Simulation summary

| Formula | Case | Functional | Remark | Result |
|---|---|---|---|---|
| the reaction Si2Cl6* → SiCl2SiCl3* + Cl* on Mo/Si-terminated tetragonal MoSi2(110) | - | harmonic transition-state theory on r²SCAN+rVV10//rev-vdW-DF2 | the same calculation in rev-vdW-DF2 missed its lab check on barriers; the barrier may be too low, as DFT didn't follow the whole path; it probably has a faster way to split | log10 of the forward rate coefficient in s⁻¹ at 200 °C 11.6; log10 of the forward rate coefficient in s⁻¹ at 300 °C 11.8; log10 of the forward rate coefficient in s⁻¹ at 400 °C 11.9; log10 of the site-normalized backward rate constant in s⁻¹ at unit coverages, 300 °C 3.0; log10 of the probability of reaction per surface impingement from the gas at 300 °C 0.0 |
| CH3OH(ads) → CH2OH(ads) + H(ads) on Mo(321) at a F precoverage of 10.8 nm⁻² | surface cell area 1.11 nm² | harmonic transition-state theory on rev-vdW-DF2 | this method missed its lab check on clean surfaces' barriers | log10 of the forward rate coefficient in s⁻¹ at 200 °C 2.8; log10 of the forward rate coefficient in s⁻¹ at 300 °C 4.6; log10 of the forward rate coefficient in s⁻¹ at 400 °C 5.8; log10 of the site-normalized backward rate constant in s⁻¹ at unit coverages, 300 °C 8.6; common logarithm of the reaction probability per surface collision from the gas phase at 300 °C, layer blocking not included -7.7 |
| CH3C(CH)OH(ads) → CH3C(CH)O(ads) + H(ads) on the Ir(100) surface | - | harmonic transition-state theory on rev-vdW-DF2 | this method missed its lab check on barriers | log10 of the forward rate coefficient in s⁻¹ at 200 °C 10.3; log10 of the forward rate coefficient in s⁻¹ at 300 °C 10.8; log10 of the forward rate coefficient in s⁻¹ at 400 °C 11.2; log10 of the site-normalized backward rate constant in s⁻¹ at unit coverages, 300 °C 3.5 |
| SiCl4* → SiCl3* + Cl*, Co/Si-terminated CoSi(100), 2.6 acac nm⁻² precoverage | 1.56 nm² cell, acac: acetylacetonate | harmonic transition-state theory on rev-vdW-DF2 | this method missed its lab check on clean surfaces' barriers; may be too fast, as any rise to the separated fragments isn't counted | log10 of the forward rate coefficient in s⁻¹ at 200 °C -2.6; log10 of the forward rate coefficient in s⁻¹ at 300 °C 0.1; log10 of the forward rate coefficient in s⁻¹ at 400 °C 2.1; common logarithm of the reaction probability per surface collision from the gas phase at 300 °C, layer blocking not included -12.2 |
| the reaction Al(C2H5)2(acac)* → Al(C2H5)2* + acac* on Al-terminated Ni2Al3(10-11) | acac: acetylacetonate | harmonic transition-state theory on r²SCAN+rVV10//rev-vdW-DF2 | the same calculation in rev-vdW-DF2 missed its lab check on barriers; no saddle was found on the path | log10 of the forward rate coefficient in s⁻¹ at 200 °C 1.7; log10 of the forward rate coefficient in s⁻¹ at 300 °C 3.9; log10 of the forward rate coefficient in s⁻¹ at 400 °C 5.5; log10 of the site-normalized backward rate constant in s⁻¹ at unit coverages, 300 °C 6.7; log10 of the probability of reaction per surface impingement from the gas at 300 °C 0.0 |
| bond scission in adsorbed CH3C(CH2)NCH yielding CH2C(CH2)NCH* + H* on the Ni/Si termination of NiSi(010) (Miller indices for b < a < c) | - | harmonic transition-state theory on optB88-vdW//rev-vdW-DF2 | the same calculation in rev-vdW-DF2 missed its lab check on barriers | log10 of the forward rate coefficient in s⁻¹ at 200 °C 3.5; log10 of the forward rate coefficient in s⁻¹ at 300 °C 5.1; log10 of the forward rate coefficient in s⁻¹ at 400 °C 6.3; log10 of the site-normalized backward rate constant in s⁻¹ at unit coverages, 300 °C 5.4 |
| reaction Ru(Me-amd)2(CO)2* → Ru(Me-amd)(CO)2* + Me-amd* on Ru(10-15) precovered with 5.9 CO per nm² | 1.69 nm² cell, Me-amd: N,N'-dimethylacetamidinate | harmonic transition-state theory on r²SCAN+rVV10//rev-vdW-DF2 | the same calculation in rev-vdW-DF2 missed its lab check on clean surfaces' barriers; may be too fast, as any rise to the separated fragments isn't counted | log10 of the forward rate coefficient in s⁻¹ at 200 °C 9.0; log10 of the forward rate coefficient in s⁻¹ at 300 °C 9.7; log10 of the forward rate coefficient in s⁻¹ at 400 °C 10.3 |
| reaction Ti(N(CH3)2)3(Cp)* → Ti(N(CH3)2)3* + (Cp)* on Si-terminated C54-TiSi2(111) precovered with 8.8 Cl per nm² | surface cell area 1.82 nm² | harmonic transition-state theory on RPBE//rev-vdW-DF2 | the surface itself rearranges; the layer rearranges into a lower form than its reference; an adsorbed state may be short-lived; counts from the reactant's rearranged layer; may include a further rebuilding of the surface; a lower path may have been missed; may be too fast, as any rise to the separated fragments isn't counted; the reactant is unbound in this method, so this means little | log10 of the forward rate coefficient in s⁻¹ at 200 °C -6.9; log10 of the forward rate coefficient in s⁻¹ at 300 °C -3.3; log10 of the forward rate coefficient in s⁻¹ at 400 °C -0.8 |
| reaction Ru(chd)(CO)* → Ru(CO)* + chd* on Al/Ru-terminated RuAl(110) | chd: 1,3-cyclohexadiene | harmonic transition-state theory on optB88-vdW//rev-vdW-DF2 | the same calculation in rev-vdW-DF2 missed its lab check on barriers; the saddle has no imaginary mode on a rigid slab; close to its periodic image, so may depend on the cell's size; DFT didn't follow the whole path | log10 of the forward rate coefficient in s⁻¹ at 200 °C 0.2; log10 of the forward rate coefficient in s⁻¹ at 300 °C 2.2; log10 of the forward rate coefficient in s⁻¹ at 400 °C 3.7; log10 of the site-normalized backward rate constant in s⁻¹ at unit coverages, 300 °C 7.7 |
| the reaction Cu(acac)* → Cu* + acac* on Al/Cu-terminated η2-CuAl(001) (axes b < c < a) | acac: acetylacetonate | harmonic transition-state theory on optB88-vdW//rev-vdW-DF2 | the same calculation in rev-vdW-DF2 missed its lab check on barriers | log10 of the forward rate coefficient in s⁻¹ at 200 °C 7.8; log10 of the forward rate coefficient in s⁻¹ at 300 °C 9.1; log10 of the forward rate coefficient in s⁻¹ at 400 °C 9.9; log10 of the site-normalized backward rate constant in s⁻¹ at unit coverages, 300 °C 8.0 |
| the reaction cyclo[CH(SiCl3)CHCHCHCH]* → (Cp)* + SiCl3* on Si-terminated Mo5Si3(110) | - | harmonic transition-state theory on rev-vdW-DF2 | this method missed its lab check on barriers | log10 of the forward rate coefficient in s⁻¹ at 200 °C -5.2; log10 of the forward rate coefficient in s⁻¹ at 300 °C -1.9; log10 of the forward rate coefficient in s⁻¹ at 400 °C 0.5; log10 of the site-normalized backward rate constant in s⁻¹ at unit coverages, 300 °C -3.6; log10 of the probability of reaction per surface impingement from the gas at 300 °C -6.8 |
| AlH2F* → AlH2* + F* on the Al-terminated D0₂₃ ZrAl3(110) surface | - | harmonic transition-state theory on optB88-vdW//rev-vdW-DF2 | the same calculation in rev-vdW-DF2 missed its lab check on barriers | log10 of the forward rate coefficient in s⁻¹ at 200 °C 7.6; log10 of the forward rate coefficient in s⁻¹ at 300 °C 8.6; log10 of the forward rate coefficient in s⁻¹ at 400 °C 9.3; log10 of the site-normalized backward rate constant in s⁻¹ at unit coverages, 300 °C 10.5; log10 of the probability of reaction per surface impingement from the gas at 300 °C 0.0 |
| cyclo[CCH(O)CH2CH2CCHCHCH2]_ads → cyclo[CCH(O)CH2CH2CCHCHCH]_ads + H_ads at the rhodium (100) surface | - | harmonic transition-state theory on RPBE//rev-vdW-DF2 | - | log10 of the forward rate coefficient in s⁻¹ at 200 °C 8.2; log10 of the forward rate coefficient in s⁻¹ at 300 °C 9.2; log10 of the forward rate coefficient in s⁻¹ at 400 °C 9.8; log10 of the site-normalized backward rate constant in s⁻¹ at unit coverages, 300 °C 5.7 |
| CuI* → Cu* + I*, θ-CuAl2(001), Al-terminated, 3.4 CH3CH(CH2)CH3·nm⁻² pre-adsorbed | surface cell area 1.46 nm² | harmonic transition-state theory on rev-vdW-DF2 | this method missed its lab check on clean surfaces' barriers; the surface itself rearranges; DFT didn't follow the whole path | log10 of the forward rate coefficient in s⁻¹ at 200 °C 9.8; log10 of the forward rate coefficient in s⁻¹ at 300 °C 10.2; log10 of the forward rate coefficient in s⁻¹ at 400 °C 10.5; log10 of the site-normalized backward rate constant in s⁻¹ at unit coverages, 300 °C 7.0; common logarithm of the reaction probability per surface collision from the gas phase at 300 °C, layer blocking not included 0.0 |
| the reaction BH2N(C(CH3)(NCH3))(CH3)* → BHN(C(CH3)(NCH3))(CH3)* + H* on Cu(111) | - | harmonic transition-state theory on r²SCAN+rVV10//rev-vdW-DF2 | the same calculation in rev-vdW-DF2 missed its lab check on barriers; a lower, chelated state may have been missed | log10 of the forward rate coefficient in s⁻¹ at 200 °C 6.6; log10 of the forward rate coefficient in s⁻¹ at 300 °C 7.8; log10 of the forward rate coefficient in s⁻¹ at 400 °C 8.7 |
| reaction AlH(CH3)2* → AlH(CH3)* + CH3* on Al-terminated γ-TiAl(110) precovered with 10.2 CH3 per nm² | surface cell area 1.37 nm² | harmonic transition-state theory on rev-vdW-DF2 | this method missed its lab check on clean surfaces' barriers; the surface itself rearranges; an adsorbed state may be short-lived; it may split as it lands; the layer has a lower arrangement that the search missed; the layer rearranges into a higher form than its reference, and a lower one may exist; may include a further rebuilding of the surface; may be too fast, as any rise to the separated fragments isn't counted | log10 of the forward rate coefficient in s⁻¹ at 200 °C -20.4; log10 of the forward rate coefficient in s⁻¹ at 300 °C -14.9; log10 of the forward rate coefficient in s⁻¹ at 400 °C -11.1 |